Simulation summary

Li2PbCdO4 (I-42m) / r2SCAN / number of electrons in occupied 6s states per Pb atom 1.0 / occupied Pb 6s band centre relative to the VBM -6.30 eV / number of electrons in occupied 6p states per Pb atom 1.0 / occupied Pb 6p band centre relative to the VBM -2.57 eV / number of electrons in occupied 4d states per Cd atom 9.9 / occupied Cd 4d band centre relative to the VBM -6.03 eV
CsCl-type LiHg (#221) / r2SCAN / number of electrons in occupied 5d states per Hg atom 10 / centroid of the occupied Hg 5d PDOS (E$_{F}$ = 0) -7.66 eV
MnCoCuGa (F-43m) / r2SCAN / number of electrons in occupied 4s states per Ga atom 1.3 / centroid of the occupied Ga 4s PDOS (E$_{F}$ = 0) -7.72 eV / number of electrons in occupied 4p states per Ga atom 3.0 / centroid of the occupied Ga 4p PDOS (E$_{F}$ = 0) -3.99 eV
SrCuH3 (Cmc21) / r2SCAN / number of electrons in occupied 3d states per Cu atom 9.8 / occupied Cu 3d band centre relative to the VBM -2.70 eV / number of electrons in occupied 1s states per H atom 1.5 / occupied H 1s band centre relative to the VBM -4.21 eV
RhGe2 (I4/mcm) / r2SCAN / number of electrons in occupied 4d states per Rh atom 8.3 / centroid of the occupied Rh 4d PDOS (E$_{F}$ = 0) -3.27 eV / number of electrons in occupied 4s states per Ge atom 1.5 / centroid of the occupied Ge 4s PDOS (E$_{F}$ = 0) -8.67 eV / number of electrons in occupied 4p states per Ge atom 2.5 / centroid of the occupied Ge 4p PDOS (E$_{F}$ = 0) -4.15 eV
trigonal TiNbAlC (#164) / r2SCAN / number of electrons in occupied 2p states per C atom 3.2 / centroid of the occupied C 2p PDOS (E$_{F}$ = 0) -3.98 eV
Cs2NaHoCl6 (Fm-3m) / r²SCAN+rVV10 / number of electrons in occupied 5p states per Cs atom 6.0 / occupied Cs 5p band centre relative to the VBM -5.80 eV / number of electrons in occupied 5d states per Ho atom 1.7 / number of electrons in occupied 3p states per Cl atom 5.6 / occupied Cl 3p band centre relative to the VBM -1.00 eV
tetragonal LaCo$_{4}$Ga$_{8}$ (#139) / r2SCAN / number of electrons in occupied 5d states per La atom 2.5 / centroid of the occupied La 5d PDOS (E$_{F}$ = 0) -3.16 eV / number of electrons in occupied 4f states per La atom 0.2 / centroid of the occupied La 4f PDOS (E$_{F}$ = 0) -1.93 eV / number of electrons in occupied 3d states per Co atom 7.8 / centroid of the occupied Co 3d PDOS (E$_{F}$ = 0) -2.47 eV
monoclinic Tl$_{3}$PaSn$_{2}$S$_{6}$ (#12) / r²SCAN+rVV10 / number of electrons in occupied 5s states per Sn atom 1.9 / occupied Sn 5s band centre relative to the VBM -4.95 eV / number of electrons in occupied 5p states per Sn atom 1.5 / number of electrons in occupied 3p states per S atom 4.5 / occupied S 3p band centre relative to the VBM -2.57 eV
trigonal Ta$_{2}$W (#164) / r2SCAN / number of electrons in occupied 5d states per Ta atom 4.0 / centroid of the occupied Ta 5d PDOS (E$_{F}$ = 0) -2.03 eV / number of electrons in occupied 5d states per W atom 5.0 / centroid of the occupied W 5d PDOS (E$_{F}$ = 0) -2.11 eV
orthorhombic Pd$_{5}$Au$_{6}$Bi (#71) / r2SCAN / number of electrons in occupied 4d states per Pd atom 9.4 / centroid of the occupied Pd 4d PDOS (E$_{F}$ = 0) -2.27 eV / number of electrons in occupied 5d states per Au atom 9.7 / centroid of the occupied Au 5d PDOS (E$_{F}$ = 0) -4.15 eV / number of electrons in occupied 6s states per Bi atom 1.8 / centroid of the occupied Bi 6s PDOS (E$_{F}$ = 0) -11.17 eV
monoclinic SrCa$_{2}$Pd$_{2}$ (#15) / r2SCAN / number of electrons in occupied 4d states per Pd atom 9.7 / centroid of the occupied Pd 4d PDOS (E$_{F}$ = 0) -2.77 eV
cubic Zr$_{3}$GeTe$_{3}$ (#214) / r²SCAN+rVV10 / number of electrons in occupied 4d states per Zr atom 3.0 / centroid of the occupied Zr 4d PDOS (E$_{F}$ = 0) -2.73 eV / number of electrons in occupied 4s states per Ge atom 1.3 / centroid of the occupied Ge 4s PDOS (E$_{F}$ = 0) -9.12 eV / number of electrons in occupied 4p states per Ge atom 3.1 / centroid of the occupied Ge 4p PDOS (E$_{F}$ = 0) -2.85 eV
trigonal Zr$_{3}$CSbN (#164) / r2SCAN / number of electrons in occupied 4d states per Zr atom 2.8 / centroid of the occupied Zr 4d PDOS (E$_{F}$ = 0) -3.28 eV / number of electrons in occupied 2p states per C atom 3.3 / centroid of the occupied C 2p PDOS (E$_{F}$ = 0) -3.31 eV / number of electrons in occupied 5s states per Sb atom 1.6 / centroid of the occupied Sb 5s PDOS (E$_{F}$ = 0) -10.15 eV
Th3PuO8 (R-3m) / r²SCAN+U / number of electrons in occupied 6d states per Th atom 1.3 / occupied Th 6d band centre relative to the VBM -3.29 eV / number of electrons in occupied 5f states per Th atom 0.6 / occupied Th 5f band centre relative to the VBM -1.98 eV / number of electrons in occupied 6d states per Pu atom 1.3 / occupied Pu 6d band centre relative to the VBM -3.23 eV
tetragonal GdB$_{4}$ (#127) / r2SCAN / number of electrons in occupied 5d states per Gd atom 1.9 / centroid of the occupied Gd 5d PDOS (E$_{F}$ = 0) -4.07 eV / number of electrons in occupied 4f states per Gd atom 7.1 / centroid of the occupied Gd 4f PDOS (E$_{F}$ = 0) -5.16 eV / number of electrons in occupied 2p states per B atom 2.4 / centroid of the occupied B 2p PDOS (E$_{F}$ = 0) -5.19 eV
CsAg2AlF6 (R-3) / r2SCAN / number of electrons in occupied 2p states per F atom 5.7 / occupied F 2p band centre relative to the VBM -3.38 eV
RbCaInTe3 (Cmcm) / r²SCAN+rVV10 / number of electrons in occupied 4p states per Rb atom 6.0 / occupied Rb 4p band centre relative to the VBM -11.11 eV / number of electrons in occupied 5s states per In atom 1.1 / occupied In 5s band centre relative to the VBM -5.95 eV / number of electrons in occupied 5p states per In atom 1.9 / number of electrons in occupied 5s states per Te atom 1.8
YScFe4B4 (P4/mmm) / r2SCAN / number of electrons in occupied 2p states per B atom 2.7 / centroid of the occupied B 2p PDOS (E$_{F}$ = 0) -3.36 eV
monoclinic La$_{6}$Sb$_{2}$Se$_{3}$S (#12) / r²SCAN+rVV10 / number of electrons in occupied 5d states per La atom 2.1 / number of electrons in occupied 4f states per La atom 0.2 / centroid of the occupied La 4f PDOS (E$_{F}$ = 0) -2.19 eV / number of electrons in occupied 5s states per Sb atom 1.4 / centroid of the occupied Sb 5s PDOS (E$_{F}$ = 0) -9.29 eV / number of electrons in occupied 5p states per Sb atom 3.6
rhombohedral Sc$_{4}$Ag$_{3}$Ga (#166) / r2SCAN / number of electrons in occupied 3d states per Sc atom 1.8 / centroid of the occupied Sc 3d PDOS (E$_{F}$ = 0) -1.80 eV / number of electrons in occupied 4d states per Ag atom 9.7 / centroid of the occupied Ag 4d PDOS (E$_{F}$ = 0) -5.37 eV / number of electrons in occupied 4s states per Ga atom 1.3 / centroid of the occupied Ga 4s PDOS (E$_{F}$ = 0) -6.50 eV
monoclinic Rb$_{2}$Hg$_{2}$PtBr$_{8}$ (#12) / r²SCAN+rVV10 / number of electrons in occupied 4p states per Br atom 5.5 / occupied Br 4p band centre relative to the VBM -2.36 eV
SrGe(PO4)2 (C2/c) / r2SCAN / number of electrons in occupied 4s states per Ge atom 0.6 / occupied Ge 4s band centre relative to the VBM -9.64 eV / number of electrons in occupied 4p states per Ge atom 1.0 / occupied Ge 4p band centre relative to the VBM -6.60 eV / number of electrons in occupied 3p states per P atom 1.1 / occupied P 3p band centre relative to the VBM -5.14 eV
orthorhombic Pr$_{3}$RuO$_{7}$ (#38) / r2SCAN / number of electrons in occupied 5d states per Pr atom 1.2 / occupied Pr 5d band centre relative to the VBM -2.59 eV / number of electrons in occupied 4d states per Ru atom 5.5 / occupied Ru 4d band centre relative to the VBM -4.00 eV / number of electrons in occupied 2p states per O atom 4.8 / occupied O 2p band centre relative to the VBM -2.26 eV